DFT results

DFT-r2SCAN predicts that intermetallic Zr5Sn3 [P63/mcm, No. 193] has a density of states within about 0.4 eV of the Fermi level of 0.582 states/eV per atom. DFT-PBEsol gives the hafnium tungsten titanium carbide HfWTi2C4 [R-3m, No. 166] a density of states within about 0.4 eV of the Fermi level of 0.283 states/eV per atom. SOGGA predicts that intermetallic HfIrCu4 [F-43m, No. 216] has a density of states within about 0.4 eV of the Fermi level of 0.606 states/eV per atom. GAM gives intermetallic MgScPtAu [F-43m, No. 216] a density of states within about 0.4 eV of the Fermi level of 0.529 states/eV per atom. SCAN predicts that a neutral C vacancy in Ta2CN [P-3m1] (32-atom cell) has a density of states within about 0.4 eV of the Fermi level of 0.398 states/eV per atom. DFT-r2SCAN gives a Sn-for-Pt substitution in α-diplatinum silicide (1 in 16) a density of states within about 0.4 eV of the Fermi level of 0.353 states/eV per atom. SCAN+rVV10 predicts that the iridium platinum silicide IrPtSi [F-43m, No. 216] has a density of states within about 0.4 eV of the Fermi level of 0.249 states/eV per atom. DFT-HSE06 predicts that a Cr-for-Mn substitution (next to 4 Mn and 4 Sn) in intermetallic Mn2CoSn [F-43m, No. 216] (1 in 16) (remark: doubtful: the run may have ended in a false, metastable or unconverged electronic or spin state) has a density of states within about 0.4 eV of the Fermi level of 0.421 states/eV per atom, a spin polarisation near the Fermi level of -32.99 %, a net spin moment of the cell of 72.08 μB and a largest spin moment on one atom of 4.043 μB. N12 predicts that a neutral vacant Ta site (site 3 of 7) in intermetallic Ta13W3 [Amm2, No. 38] (32-atom cell) has a density of states within about 0.4 eV of the Fermi level of 1.107 states/eV per atom. r2SCAN+SOC gives an Au-for-Sn substitution in Co2Si-type SnPd2 (1 in 8) a density of states within about 0.4 eV of the Fermi level of 0.313 states/eV per atom. r2SCAN+rVV10 gives an In-for-Pd substitution in strontium palladium zinc germanide SrPdZnGe2 [I-4m2, No. 119] (1 in 5) a density of states within about 0.4 eV of the Fermi level of 0.274 states/eV per atom. DFT-PBEsol gives intermetallic Ba4AgZn [P4/mmm, No. 123] a density of states within about 0.4 eV of the Fermi level of 1.012 states/eV per atom.